Computed values

With DFT (r2SCAN), we obtain for Pd5Pt2 (C2/m) a size of the spin moment per palladium atom with spin-orbit interaction included of 0.16 Bohr magnetons, a size of the spin moment per platinum atom with spin-orbit interaction included of 0.19 Bohr magnetons and a net spin magnetic moment including spin–orbit interaction of 1.13 μB per formula unit.

Calculations on Y2ScGa9 (P4/mmm) with DFT (r2SCAN) yield an absorption cross section per unit volume of a small sphere in water from 400 to 700 nm of 9.9 μm²/μm³ and an absorption cross section per unit volume of a small sphere in water from 700 to 1350 nm of 3.7 μm²/μm³.

Calculations on Mg2AuGe (Pmmn) with DFT (r2SCAN) yield a magnitude of e²qQ/h at the Ge site of 12.1 MHz and a maximum germanium nuclear quadrupole resonance (NQR) frequency of 2.02 MHz.

With DFT (r2SCAN), we obtain for Cu3Au4Al2 (C2/m) a formation energy of -0.2 eV/atom.

Calculations on Zr3Pt3In2Al (Amm2) with DFT (r2SCAN) yield a reflectance (λ = 450 nm) of 50 %, a reflectance (λ = 550 nm) of 57 %, a reflectance (λ = 633 nm) of 57 % and a reflectance (λ = 650 nm) of 56 %.

Calculations on TlInO2 (R-3m) with hybrid DFT (HSE06) yield a theoretical smallest direct gap of 2.04 eV, a theoretical band gap with SOC of 1.22 eV and a theoretical smallest direct gap including spin–orbit coupling (SOC) of 1.99 eV.

Calculations on Y2NiZnC (P4/mmm) with DFT (r2SCAN) yield a dNN(Ni–C) of 1.83 Å, a dNN(Y–C) of 2.49 Å and a dNN(Y–Zn) of 3.09 Å.

Calculations on Y2Ta2C3 (C2/m) with DFT (r2SCAN) yield a dNN(Ta–C) of 2.14 Å and a dNN(Y–C) of 2.51 Å.

Calculations on CsRuF5 (C2/c) with r2SCAN shifted to the HSE06 gap yield a theoretical offset of the absorption onset above the band gap of 0.02 eV, a threshold energy for direct absorption of 10 per micrometer of 2.97 eV, an optical absorption coefficient for vertical transitions at a wavelength of 589 nm of 0.00 per μm and a limiting efficiency of a 0.5-micrometre-thick solar cell based on the direct absorption spectrum of 6.7 %.

Calculations on FeNiRh2 (I-4m2) with DFT (r2SCAN) yield a resistivity–mean free path product along the worst axis of 9.59 ×10⁻¹⁶ Ω m² and a transport spin polarisation of 8 %.

With DFT (r2SCAN), we obtain for Ti4Rh5Zn (P4/mmm) an absorption cross section per unit volume of a small sphere in water from 400 to 700 nm of 9.1 μm²/μm³ and an absorption cross section per unit volume of a small sphere in water from 700 to 1350 nm of 6.9 μm²/μm³.

With r2SCAN+U, we obtain for MnGaF5 (C2/c) a volume per atom of 13 Å³ per atom.

With r2SCAN+rVV10, we obtain for CoTh6Cl15 (Im-3m) an electron occupation of the 3p subshell per chlorine atom of 5.3 and a chlorine 3p band centre (filled states only, valence band top at zero) of -5.05 eV.

With DFT (r2SCAN), we obtain for Bi2O2(BO3) (Cmc21) an ωp of 2.18 eV, a Fermi-surface rms average of vF of 2.91 ×10⁵ m/s, an interconnect figure of merit ρλ of 30.9 ×10⁻¹⁶ Ω m², an ωp,min of 1.23 eV, a ħω_p (max) of 2.98 eV and a ρ0λ along the best axis of 15.6 ×10⁻¹⁶ Ω m².

With r2SCAN+U shifted to the HSE06 gap, we obtain for CoTcF6 (R-3) a threshold energy for direct absorption of 1 per micrometer of 4.86 eV, a theoretical offset of the absorption onset above the band gap of 1.09 eV, a threshold energy for direct absorption of 10 per micrometer of 5.26 eV, an optical absorption coefficient for vertical transitions at a wavelength of 589 nm of 0.00 per μm and a limiting efficiency of a 0.5-micrometre-thick solar cell based on the direct absorption spectrum of 0.0 %.

Calculations on Ni3RhTe8 (C2/m) with r2SCAN+rVV10 yield a rhodium electric field gradient (Vzz) of 3.13 ×10²¹ V/m² and a Rh quadrupolar asymmetry parameter ηQ of 0.20.

Calculations on RhPdAl2 (P4/mmm) with DFT (r2SCAN) yield a stiffness matrix element C11 of 290 GPa, a stiffness matrix element C12 of 117 GPa, a stiffness matrix element C13 of 171 GPa, a stiffness matrix element C33 of 211 GPa, a stiffness matrix element C44 of 107 GPa and a stiffness matrix element C66 of 94.8 GPa.

With DFT (r2SCAN), we obtain for RbAg3Zn4F12 (Im-3) a CBM effective mass of 0.45 m_e.

Calculations on RbYbInTe3 (Cmcm) with r2SCAN+rVV10 yield a magnitude of e²qQ/h at the In site of 149 MHz and a maximum indium nuclear quadrupole resonance (NQR) frequency of 23.4 MHz.

With r2SCAN+U shifted to the HSE06 gap, we obtain for CsIn2CrF6 (Pnnm) a static index of refraction (electronic only) of 1.75, a high-frequency dielectric constant of 3.06, a refractive index at 589 nm of 1.80, a zero-frequency electronic birefringence Δn(0) of 0.053, a birefringence at 589 nm of 0.059 and an Abbe value of 20.

Calculations on Ni2BiS (Pmma) with r2SCAN+rVV10 yield a Re εr at 633 nm wavelength of 2.5 and an imaginary relative permittivity (2nk) at 633 nm of 15.

Calculations on Ba3MgMo2O9 (C2) with r2SCAN+U yield a d ln M/d ln V of 0.54 and a modulus of hydrostatic compression of 133 GPa.

Calculations on ScCo6Zn6 (Immm) with DFT (r2SCAN) yield a scandium electric field gradient (Vzz) of -0.89 ×10²¹ V/m², a Sc quadrupolar asymmetry parameter ηQ of 0.61, a magnitude of e²qQ/h at the Sc site of 4.74 MHz and a maximum scandium nuclear quadrupole resonance (NQR) frequency of 0.976 MHz.

Calculations on TaNb6Sn (Pm-3) with DFT (r2SCAN) (remark: metallic, and in good metals electrons carry most of the heat) yield a Pugh's ratio B/G of 2.26, a speed of longitudinal sound waves of 5.42 km s⁻¹, a shear-wave speed cs of 2.86 km s⁻¹, a Debye velocity of 3.20 km s⁻¹, a Debye temperature (ΘD) of 360 K and a κ_min of 0.89 W/(m K).